DFT results

In the lab, PbO (red, P4/nmm) shows a formation enthalpy of -218.99 kJ/mol (298 K). According to r2SCAN+rVV10, lead monoxide (P2_13) has an energy of formation of -1.22 eV/atom.
According to r2SCAN+rVV10, MnCl3 (C2/m) has a largest atomic moment of 3.56 μB, a magnetisation of 0.00 T and a lead of parallel spins over the best other order of -33 meV per magnetic atom.
At the PBE level, CuMnSeBr (P4/nmm) shows an energy of formation of -0.38 eV/atom.
According to r2SCAN, the Mn-Pd-Pb compound Mn9Pd10Pb (P4/mmm) has a density of 9.61 g/cm³ and a cohesive energy of 4.11 eV/atom.
According to HSE06, ordered Cs1.5Rb0.5MoO4 (P-3m1) has a net moment of 0.00 μB/atom.
At the r2SCAN+D4 level, tetrafluorosilane (I-43m) shows an energy of formation of -3.40 eV/atom.
According to PBE, the Pd-Pt compound Pd8Pt (I4/mmm) has a volume of 15.3 Å³/atom.
According to r2SCAN+rVV10, Cs2NaLaI6 (cesium sodium lanthanum iodide) (Fm-3m) has an energy of formation of -1.71 eV/atom.
At the HSE06 level, KTl2PdCl5 (P4/mmm) shows a volume of 30.0 Å³/atom.
According to r2SCAN+U, CrW2O6 (chromium tungsten oxide) (P4_2/mnm) has a volume of 11.0 Å³/atom.
According to r2SCAN, RbBOF2 (Pnma) has a density of 3.40 g/cm³ and a cohesive energy of 5.27 eV/atom.
According to HSE06 with spin-orbit coupling, NaPbIF2 (I4mm) has a band gap with spin-orbit coupling in HSE06 of 3.28 eV, a spin splitting at the valence edge in HSE06 of 46 meV, a spin splitting at the conduction edge in HSE06 of 7 meV, a Rashba coefficient of the conduction edge in HSE06 of 0.30 eV Å, a share of the conduction edge's spins on one axis in HSE06 of 50 % and an overall share of the conduction edge's spins on one axis in HSE06 of 50 %.